| Formula | System | Functional | Remark | Result |
|---|---|---|---|---|
| interstitial H near the interface of amorphous SiO2 on amorphous InGaZnO4 | 4.1 Å into the amorphous SiO2 from interface 2, bonded to 1 O at charge +1, bonded to 1 Si at charge -1 | DFT-HSE06 | one site in one model; one charge is only metastable; this method missed its lab check | thermodynamic transition level ε(+1/0) relative to the valence band maximum of amorphous InGaZnO4 4.70 eV; (+1/0) charge transition level below the CBM of amorphous InGaZnO4 -2.08 eV; thermodynamic transition level ε(+1/0) relative to the valence band maximum of amorphous SiO2 5.59 eV; (+1/0) charge transition level below the CBM of amorphous SiO2 1.89 eV |
| an O vacancy with added 2 H near the interface of amorphous Al2O3 on amorphous InGaZnO4 | 0.7 Å into the amorphous InGaZnO4 from interface 2 | TASK | one site in one model; the glass itself may hold the carrier; the same calculation in HSE06 missed its lab check | thermodynamic transition level ε(+2/0) relative to the valence band maximum of amorphous InGaZnO4 2.47 eV |
| an O vacancy near the interface of amorphous HfO2 on amorphous InGaZnO4 | 1.1 Å into the amorphous HfO2 from interface 1 | DFT-r2SCAN | one site in one model; one charge is only metastable; a nearby site is lower; a lower state of another sort isn't counted; a lower structure may be missing; the same calculation in HSE06 missed its lab check | thermodynamic transition level ε(+2/+1) relative to the valence band maximum of amorphous InGaZnO4 2.62 eV |